Formula, Symmetry, experiment, Theory, Remark, E_f [eV atom⁻¹]
monoclinic ordered Si₂.₅Ge₀.₅C₂, #8, -, DFT (PBEsol), doubtful: it includes the strain energy of another functional's geometry, 0.18
half-Heusler BiCoHf, -, -, PET-OMat-S (machine-learned potential), -, -0.34
rock-salt MgSe, Fm-3m, "formation enthalpy = -272.3 kJ/mol, or -1.411 eV/atom (rocksalt, 298 K)", DFT (PBEsol), -, -1.26
HfPtSe4, P2/m, -, PET-OMAD-S+D3(BJ) (machine-learned potential), -, -0.75